monoclinic Hf<sub>2</sub>Nb<sub>2</sub>C<sub>3</sub> (space group C2/m), (001) surface, 16.0 Å slab
functional: r2SCAN meta-GGA
surface energy: 2.40 J/m2

hexagonal Ca<sub>3</sub>Sn (space group P6<sub>3</sub>/mmc), (0001) surface, 11.1 Å slab
functional: r2SCAN meta-GGA
density of states within about 0.2 eV of the Fermi level: 0.663 states/eV per atom

rhombohedral V<sub>2</sub>GaC (space group R3m)
functional: MACE-MPA-0 (machine-learned potential)
remark: without LO-TO splitting
highest zone-center phonon: 524 cm-1

Pb3SnSeTe3 (space group Pmm2)
functional: r2SCAN meta-GGA
lattice constant a: 4.514 Å
lattice constant b: 6.431 Å
lattice constant c: 9.211 Å

tetragonal Nb<sub>2</sub>Au (space group P4/nmm), (100) surface, 10.1 Å slab
functional: DFT (PBEsol)
density of states within about 0.2 eV of the Fermi level: 0.956 states/eV per atom

cubic Na<sub>2</sub>LiRhH<sub>6</sub> (space group Fm-3m)
functional: DFT (PBEsol)
bulk modulus: 43 GPa

orthorhombic Ga<sub>3</sub>AlNP<sub>3</sub> (space group Pmm2), germanium dopant on an aluminum site, substituted fraction x = 1/4
functional: HSE06 hybrid DFT
substitution energy: 2.18 eV

tetragonal Ag<sub>2</sub>HgI<sub>4</sub> (silver tetraiodomercurate) (space group P-42m), gold dopant on a mercury site, substituted fraction x = 1/4
functional: vdW-DF2
remark: doubtful: it includes the strain energy of another functional's geometry
substitution energy: 0.73 eV

tetragonal Hf<sub>2</sub>VZn (space group P4/mmm)
functional: DFT (PBEsol)
density of states within about 0.4 eV of the Fermi level: 1.336 states/eV per atom

cubic BaSrLaFeO<sub>6</sub> (space group F-43m)
functional: DFT (PBEsol)
remark: not the ground state
largest spin moment on one atom: 2.388 μB

NiSe2V2O10 (space group P-1), neutral Ni interstitial, 30-atom cell
functional: DFT (PBEsol)
net spin moment of the cell: 4 μB
largest spin moment on one atom: 1.371 μB

monoclinic Ga<sub>2</sub>TeS (space group C2/m)
functional: DFT-LDA
remark: doubtful
electron effective mass: 0.16 m_e

tetragonal BeZn<sub>3</sub>Se<sub>4</sub> (space group I-42m), (100) surface, 11.0 Å slab
functional: r2SCAN meta-GGA
surface energy: 1.18 J/m2

orthorhombic VIn<sub>2</sub>Ga<sub>2</sub> (space group Fmmm)
functional: PBEsol+DMFT
largest lasting moment of a d shell in the paramagnet: 0.666 μB
largest instantaneous moment of a d shell: 1.947 μB
mass enhancement of the quasiparticles: 1.479

chalcopyrite zinc tin arsenide, sulfur dopant on an arsenic site, substituted fraction x = 1/16
functional: BLYP
remark: doubtful: it includes the strain energy of another functional's geometry
substitution energy: -0.37 eV

CaPdIn<sub>2</sub>, (001)-cut slab, ca. 8 Å thick, outermost indium exchanged for tin
functional: LDA (VWN)
density of states within about 0.2 eV of the Fermi level: 0.755 states/eV per atom

tetragonal Cd<sub>5</sub>SSe<sub>4</sub> (space group I-4m2)
functional: r2SCAN meta-GGA
calculated band gap: 1.10 eV

hexagonal BaTiBi<sub>3</sub> (space group P6<sub>3</sub>/mmc), (10-10) surface, 13.0 Å slab
functional: HSE06 hybrid DFT
calculated band gap: 0.00 eV

monoclinic Ga<sub>3</sub>Al<sub>5</sub>N<sub>7</sub>As (space group Cm), neutral lithium interstitial, 32-atom host supercell, chemical potentials taken from the elemental phases
functional: r2SCAN meta-GGA
remark: doubtful: the cell may not be fully relaxed
formation energy: 1.87 eV

tetragonal Zr<sub>3</sub>TiV<sub>8</sub>N<sub>4</sub> (space group I4mm)
functional: PET-OMat-S (machine-learned potential)
transverse speed of sound in a polycrystal: 3.444 km/s
elastic Debye temperature: 490.7 K

monoclinic Ti<sub>2</sub>B<sub>3</sub> (space group C2/c)
functional: r2SCAN+D3(BJ)-ATM
density of states within about 0.4 eV of the Fermi level: 0.315 states/eV per atom

tetragonal MgY<sub>4</sub>Rh<sub>5</sub> (space group P4/mmm), hafnium dopant on an yttrium site (14-fold site), substituted fraction x = 1/16
functional: r2SCAN meta-GGA
lattice constant a: 3.356 Å
lattice constant c: 16.66 Å
mean distance from the doped site to its 14 nearest neighbours: 3.039 Å
change in volume per atom: -0.762 %

hexagonal Cu<sub>5</sub>Si (pentacopper silicide) (space group P-62m), neutral missing copper atom (next to 10 Cu and 2 Si), 36-atom supercell
functional: HSE06 hybrid DFT
density of states within about 0.4 eV of the Fermi level: 0.260 states/eV per atom

In3S4 (space group I41/amd)
functional: PBEsol+D3(BJ)
density of states within about 0.4 eV of the Fermi level: 0.334 states/eV per atom

tetragonal BaAuZn<sub>2</sub>Ge (space group I4mm), neutral zinc-on-germanium antisite, 25-atom supercell
functional: DFT (PBEsol)
density of states within about 0.4 eV of the Fermi level: 0.407 states/eV per atom

hexagonal MgNi<sub>6</sub>Ge<sub>6</sub> (space group P6/mmm), (10-11) surface, 7.6 Å slab
functional: r2SCAN meta-GGA
density of states within about 0.2 eV of the Fermi level: 0.463 states/eV per atom

rhombohedral Pb<sub>4</sub>SnSe<sub>4</sub>Te (space group R-3m), (11-20) surface, 6.5 Å slab
functional: HSE06 hybrid DFT
electron affinity: 3.94 eV

rhombohedral Ba<sub>4</sub>N<sub>2</sub>HBr (space group R-3m)
functional: DFT-LDA
remark: doubtful: it includes the strain energy of another functional's geometry
formation energy: -1.33 eV/atom

trigonal Y<sub>3</sub>CoAl<sub>3</sub>Sn<sub>2</sub> (space group P31m), neutral cobalt-on-yttrium antisite, 27-atom supercell
functional: MGGAC
density of states within about 0.4 eV of the Fermi level: 0.268 states/eV per atom
spin polarisation near the Fermi level: 0.36 %
net spin moment of the cell: 2.061 μB
largest spin moment on one atom: 1.825 μB

NbMo3S7Se (space group Cm)
functional: r2SCAN+D3(BJ)
lattice constant a: 25.19 Å
lattice constant b: 3.232 Å
lattice constant c: 5.598 Å

V2IrCoSi2 (space group Pm), neutral V vacancy (site 1 of 8), 48-atom cell
functional: r2SCAN meta-GGA
mean outward shift of the defect site's first shell of neighbours: 0.014 Å
largest shift of a host atom: 0.091 Å

tetragonal WAlGe (space group I4mm)
functional: r2SCAN meta-GGA
density: 10.47 g/cm³
mean distance to the nearest neighbour: 2.681 Å
mean distance from Ge to its 10 nearest neighbours: 2.719 Å
mean distance from Al to its 10 nearest neighbours: 2.733 Å